BaLa2Hg4 in Immm
functional: r2SCAN meta-GGA
average volume per atom: 30.9 A^3/atom

Co2Ag in I4/mcm, on the lattice of Co2Cu
functional: HSE06 hybrid DFT
theoretical band gap: 0.00 eV